First-principles data

MoO2 (molybdenum(IV) oxide) (Fm-3m, no. 225) by r2SCAN+U -> elastic constant C11 614 GPa, elastic constant C12 126 GPa, elastic constant C44 144 GPa
CoTaO4 (cobalt tantalum oxide) (P2/c, no. 13) by r2SCAN+U -> elastic constant C11 325 GPa, elastic constant C12 195 GPa, elastic constant C13 180 GPa, elastic constant C22 374 GPa, elastic constant C23 145 GPa, elastic constant C33 441 GPa
Y3AuGe3 (C2/m) by r2SCAN meta-GGA -> elastic constant C11 171 GPa, elastic constant C12 60.7 GPa, elastic constant C13 39.1 GPa, elastic constant C22 168 GPa, elastic constant C23 64.3 GPa, elastic constant C33 158 GPa
BaIn2 (Imma) by r2SCAN meta-GGA -> elastic constant C11 66.7 GPa, elastic constant C12 16.2 GPa, elastic constant C13 21.8 GPa, elastic constant C22 66.0 GPa, elastic constant C23 24.6 GPa, elastic constant C33 54.5 GPa